Calculated properties

Compound & Symmetry & System & Functional & Remark & Nb-site bond distance averaged over the first neighbor shell [Å] \\
\hline
monoclinic zirconium niobium oxide (ZrNb3O8) & Cm & in the unit cell of ZrTi3O8 & DFT-PBE & doubtful: the result may have an error that comes from the set-up or the analysis & 1.989 \\
monoclinic lead niobium tin oxide (Pb3Nb2SnO9) & Pm & - & DFT-r2SCAN & - & 2.018 \\